Q: What does DFT (r2SCAN) give for CaScSi in No. 139?
A: The energy of formation is -0.6 eV per atom.

Q: What does DD-r2SCANH with spin-orbit coupling give for LuScS3 in No. 161?
A: The calculated band gap is 3.2 eV.

Task: estimate the PBEsol, for the best-conducting or the mean polarisation result for Mg3Hg2Sn in No. 51 (wavelength: 250, thickness: 10).
Answer: energy of the lowest plasmon for the best-conducting or the mean polarisation 11.20 eV

Q: What does r2SCAN+rVV10, for the best-conducting or the mean polarisation give for BiScSe2 in No. 166 (wavelength: 633, thickness: 10)?
A: The energy of the lowest plasmon for the best-conducting or the mean polarisation is 1.37 eV and the photon energy at which transitions between bands give an ε2 of 1 for the best-conducting or the mean polarisation is 1.22 eV.

Task: estimate the DFT (r2SCAN) result for ordered Mg0.125Zn0.875 in No. 187.
Answer: volume 15 Å³ per atom

Task: estimate the hybrid DFT (HSE06) result for Na2PbSCl2 in No. 139.
Answer: calculated band gap 1.7 eV

Task: estimate the r2SCAN+D4 result for WS4 in No. 5.
Answer: mean electron mass 0.46 electron masses

In the lab, PbBe2(PO4)2 (P21/c) shows a density of 4.504 g/cm³ (hurlbutite type, calculated from X-ray cell, X-ray diffraction).
Q: What does r2SCAN+rVV10 give for PbBe2(PO4)2 in No. 14?
A: The density is 4.59 g/cm³, the energy above competing phases is -51 meV/atom and the cohesive energy is 5.72 eV/atom.